Simulation summary

[r2SCAN meta-GGA] BiEuO8V2 [#119]: sizes of spin moments (with spin-orbit coupling, Eu) = 5.91 μB
[r²SCAN+U] Ba2CoO6Ta [#71]: sizes of spin moments (with spin-orbit coupling, Co) = 3.05 μB
[r2SCAN meta-GGA] YbRh3B2 [P6/mmm]: sizes of spin moments (with spin-orbit coupling, Yb) = 0.21 μB
[r2SCAN meta-GGA] Fe8IrNb3 [#156]: sizes of spin moments (with spin-orbit coupling, Ir) = 0.55 μB, net spin moment (with spin-orbit coupling) = 18.26 μB per formula unit
[r²SCAN+U] CsO8P2Pu [#147]: sizes of spin moments (with spin-orbit coupling, Pu) = 2.65 μB, net spin moment (with spin-orbit coupling) = 2.85 μB per formula unit
[r2SCAN meta-GGA] CoSnZn [#11]: sizes of spin moments (with spin-orbit coupling, Co) = 1.35 μB, net spin moment (with spin-orbit coupling) = 1.26 μB per formula unit
[r²SCAN+U] FeO4PaRb [#74]: sizes of spin moments (with spin-orbit coupling, Fe) = 3.41 μB
[r²SCAN+U] NpO6RbV [#5]: sizes of spin moments (with spin-orbit coupling, Np) = 0.75 μB, net spin moment (with spin-orbit coupling) = 0.93 μB per formula unit
[r²SCAN+rVV10] Nb2SeTe3 [#187]: sizes of spin moments (with spin-orbit coupling, Nb) = 0.52 μB, net spin moment (with spin-orbit coupling) = 1.52 μB per formula unit
[r2SCAN meta-GGA] AmO5Ra4 [#79]: sizes of spin moments (with spin-orbit coupling, Am) = 5.41 μB
[r2SCAN meta-GGA] AuBaSc [#129]: sizes of spin moments (with spin-orbit coupling, Sc) = 0.19 μB
[r²SCAN+rVV10] K2PaSe4Sr [#10]: sizes of spin moments (with spin-orbit coupling, Pa) = 0.90 μB
[r²SCAN+U] CuNa2O6Pt2 [#12]: sizes of spin moments (with spin-orbit coupling, Cu) = 0.70 μB
[r²SCAN+U] F7Fr3Mo [#127]: sizes of spin moments (with spin-orbit coupling, Mo) = 1.09 μB, net spin moment (with spin-orbit coupling) = 2.00 μB per formula unit
[r²SCAN+U] Tl4PuO5 [I4/m]: sizes of spin moments (with spin-orbit coupling, Pu) = 1.87 μB
[r²SCAN+rVV10] AcCeS6U [#163]: sizes of spin moments (with spin-orbit coupling, U) = 1.05 μB, net spin moment (with spin-orbit coupling) = 0.92 μB per formula unit
[r2SCAN meta-GGA] NaO8Os2Rb [#12]: sizes of spin moments (with spin-orbit coupling, Os) = 0.30 μB
[r2SCAN meta-GGA] C3Si3Ta4V2 [#15]: sizes of spin moments (with spin-orbit coupling, V) = 0.30 μB
[r²SCAN+U] Cl6InPuRb2 [#14]: sizes of spin moments (with spin-orbit coupling, Pu) = 4.55 μB, net spin moment (with spin-orbit coupling) = 4.85 μB per formula unit
[r²SCAN+U+rVV10] Br8Mn2Tl3 [#12]: sizes of spin moments (with spin-orbit coupling, Mn) = 4.27 μB, net spin moment (with spin-orbit coupling) = 9.01 μB per formula unit
[r²SCAN+rVV10] In2NpCl6 [P42/mnm]: sizes of spin moments (with spin-orbit coupling, Np) = 2.74 μB
[r2SCAN meta-GGA] HfCoNi2 [P4/mmm]: sizes of spin moments (with spin-orbit coupling, Co) = 0.87 μB, sizes of spin moments (with spin-orbit coupling, Ni) = 0.18 μB, net spin moment (with spin-orbit coupling) = 0.83 μB per formula unit
[r²SCAN+U] Cl6CoMnTl2 [#2]: sizes of spin moments (with spin-orbit coupling, Co) = 2.65 μB, sizes of spin moments (with spin-orbit coupling, Mn) = 4.45 μB, net spin moment (with spin-orbit coupling) = 2.00 μB per formula unit
[r²SCAN+U+rVV10] Pb2WF8 [P-1]: sizes of spin moments (with spin-orbit coupling, W) = 0.89 μB
[r2SCAN meta-GGA] Fe4MgPt5 [#123]: sizes of spin moments (with spin-orbit coupling, Fe) = 3.31 μB, net spin moment (with spin-orbit coupling) = 14.42 μB per formula unit
[r2SCAN meta-GGA] Ba2GdCmO6 [#225]: sizes of spin moments (with spin-orbit coupling, Gd) = 6.74 μB, sizes of spin moments (with spin-orbit coupling, Cm) = 4.82 μB
[r²SCAN+U] double perovskite CuIrLa2O6 [#2]: sizes of spin moments (with spin-orbit coupling, Cu) = 0.60 μB, sizes of spin moments (with spin-orbit coupling, Ir) = 0.46 μB, net spin moment (with spin-orbit coupling) = 1.84 μB per formula unit
[r²SCAN+rVV10] K3PaTe6Zr2 [#12]: sizes of spin moments (with spin-orbit coupling, Pa) = 1.10 μB, sizes of spin moments (with spin-orbit coupling, Zr) = 0.72 μB
[r²SCAN+U+rVV10] FeSb2O3Br2 [P-1]: sizes of spin moments (with spin-orbit coupling, Fe) = 3.41 μB
[r²SCAN+rVV10] Li3Pu2Te6Y [#12]: sizes of spin moments (with spin-orbit coupling, Pu) = 4.78 μB
[r²SCAN+U] BiCr2GeO8 [#65]: sizes of spin moments (with spin-orbit coupling, Cr) = 2.18 μB, net spin moment (with spin-orbit coupling) = 5.00 μB per formula unit
[r²SCAN+rVV10] Gd2GeAt2 [R-3m]: sizes of spin moments (with spin-orbit coupling, Gd) = 7.04 μB